Computed values

r²SCAN gives the (103) face of BaAuSn3 (#107) a surface energy of 0.57 J/m².
r2SCAN+D4 predicts that the (001) face of Ta2Se (#129) has a surface energy of 0.20 J/m².